Simulation summary

With DFT (PBEsol), we obtain for In<sub>2</sub>S<sub>3</sub>SeZn [Cm] (remark: without LO-TO splitting) a highest zone-center phonon of 326 cm⁻¹.
Calculations on CdMgS<sub>2</sub>Se<sub>2</sub>Zn<sub>2</sub> [C2] (-2.25% (001) biaxial strain) with HISS (remark: without LO-TO splitting) yield a highest zone-center phonon of 375 cm⁻¹.
With DFT (r2SCAN), we obtain for F<sub>6</sub>FeTa [Fm-3m] (uniaxially strained by +2% along [001], zero transverse strain) (remark: doubtful: the run may have ended in a false, metastable or unconverged electronic or spin state; without LO-TO splitting) a highest zone-center phonon of 576 cm⁻¹.
Calculations on Cd<sub>2</sub>O<sub>4</sub>Sn [C2/m] with DFT (r2SCAN) (remark: without LO-TO splitting) yield a highest zone-center phonon of 650 cm⁻¹.
With PET-OMat-S (machine-learned potential), we obtain for AgCuGa2O4 [P-6m2] (-1.2% biaxial strain in the (0001) plane) (remark: without LO-TO splitting) a highest zone-center phonon of 702 cm⁻¹.
With r²SCAN+rVV10, we obtain for Mn<sub>5</sub>SbTe<sub>2</sub> [I4/mmm] (remark: doubtful: it relaxed to a cell whose proportions differ from the given one's by over 8%; without LO-TO splitting) a highest zone-center phonon of 223 cm⁻¹.
With SevenNet-0 (machine-learned potential), we obtain for B3AlP3As [Amm2] (remark: without LO-TO splitting) a highest zone-center phonon of 639 cm⁻¹.
Calculations on CoV<sub>2</sub> [I4/mcm] with hybrid DFT (HSE06) (remark: without LO-TO splitting) yield a highest zone-center phonon of 358 cm⁻¹.
Calculations on C<sub>5</sub>NbSi<sub>3</sub>Ti [P3m1] with SevenNet-0 (machine-learned potential) (remark: without LO-TO splitting) yield a highest zone-center phonon of 802 cm⁻¹.
Calculations on Mo<sub>4</sub>S<sub>3</sub>SeTe<sub>4</sub> [P3m1] with rVV10 (remark: without LO-TO splitting) yield a highest zone-center phonon of 404 cm⁻¹.
With DFT (r2SCAN), we obtain for CrIr<sub>3</sub> [Pm-3m] ((110) in-plane biaxial strain of +1.5%, no out-of-plane cell relaxation) (remark: without LO-TO splitting) a highest zone-center phonon of 194 cm⁻¹.
Calculations on Cd2MgHg2ZnS6 [Cm] (-3% biaxial strain in the (001) plane, other dimensions held) with DFT (r2SCAN) (remark: without LO-TO splitting) yield a highest zone-center phonon of 393 cm⁻¹.
With DFT (PBEsol), we obtain for AuMoV<sub>2</sub> [P4/mmm] (cell parameters taken from Ti<sub>2</sub>MoAu) (remark: without LO-TO splitting) a highest zone-center phonon of 250 cm⁻¹.
With DFT (r2SCAN), we obtain for AlAs<sub>3</sub>BIn [P3m1] (remark: without LO-TO splitting) a highest zone-center phonon of 624 cm⁻¹.
With DFT (PBEsol), we obtain for MoN<sub>3</sub>Y [Ama2] (-1.5% (010) biaxial strain) (remark: without LO-TO splitting) a highest zone-center phonon of 922 cm⁻¹.
With HISS, we obtain for O<sub>4</sub>SnZr [Cmmm] (at a pressure of 8 GPa) (remark: without LO-TO splitting) a highest zone-center phonon of 846 cm⁻¹.
Calculations on Bi<sub>2</sub>La<sub>2</sub>PSbY<sub>2</sub> [P2/m] with PET-MAD-S 1.6 (machine-learned potential) (remark: without LO-TO splitting) yield a highest zone-center phonon of 215 cm⁻¹.
Calculations on Ga<sub>2</sub>Zr [Cmcm] with hybrid DFT (HSE06) (remark: without LO-TO splitting) yield a highest zone-center phonon of 253 cm⁻¹.
Calculations on TiSiTaC3 [Imm2] with SevenNet-l3i5 (machine-learned potential) (remark: without LO-TO splitting) yield a highest zone-center phonon of 684 cm⁻¹.
Calculations on I<sub>5</sub>InK<sub>2</sub> [C2] with PET-MAD-S 1.6 (machine-learned potential) (remark: without LO-TO splitting) yield a highest zone-center phonon of 178 cm⁻¹.
With PET-MAD-S 1.6 (machine-learned potential), we obtain for BaZn3Si [R3m] (remark: without LO-TO splitting) a highest zone-center phonon of 250 cm⁻¹.
With hybrid DFT (HSE06), we obtain for AsZr<sub>2</sub> [I4/mmm] (uniaxially strained by -1% along [001]) (remark: without LO-TO splitting) a highest zone-center phonon of 290 cm⁻¹.
With SevenNet-l3i5 (machine-learned potential), we obtain for Ni2Cu3Al3 [P-62m] (remark: without LO-TO splitting) a highest zone-center phonon of 373 cm⁻¹.
With rev-vdW-DF2, we obtain for TiSTe [P63mc] (remark: without LO-TO splitting) a highest zone-center phonon of 346 cm⁻¹.